Simulation summary

Crystal; Case; Method; Remark; Barrier to migrate 10 Å from its lowest site [eV]
interstitial Co in amorphous CaMgSi2O6; +2 charge state, average over supercells; DD-PBE0 on r2SCAN geometries; "not checked against measurements; a learned potential made the glass"; 2.26
interstitial Zn in amorphous In2O3; +2 charge state, average over supercells; PBEsol on r2SCAN geometries; "not checked against measurements; a learned potential made the glass; a lower path may be missing"; 1.87
a-SiOₓ with x = 1.75 and one extra Na atom; +1 charge state, average over supercells; r2SCAN+rVV10 on r2SCAN geometries; "not checked against measurements; the glass is a bond-switching model"; 0.65
extra Rb atom in FSG dielectric (SiOF) (7% F); +1 charge state, average over supercells; DD-PBE0 on r2SCAN geometries; "not checked against measurements; the glass is a bond-switching model"; 1.33